Simulation summary

At the r2SCAN+rVV10 level, layer-doped Pca21 HfO2 (Y cation fraction 6.25%, adjacent cation planes parallel to the ab plane filled in succession, charge compensated by vacancies on 1.56% of the O sublattice) (no applied stress, Hf30Y2O63 supercell, polarization reversed uniformly by way of the tetragonal phase) (remark: not checked against measurements) shows an energy barrier for polarization reversal of 70.6 meV per formula unit and a ΔE between final and initial polarization states, E_final − E_initial, with dopants kept on their original sites of 17.2 meV per formula unit. At the HSE06 hybrid DFT level, an O vacancy near the (1-100)-oriented 4H-SiC/SiO2 interface (1.3 Å into the amorphous SiO2 from interface 1, at a site bonded to 2 Si, Fermi level at the VBM of 4H-SiC, against O2 molecules) (remark: one site in one model; not checked against measurements) shows a ΔH_f (q = 0) of 4.87 eV.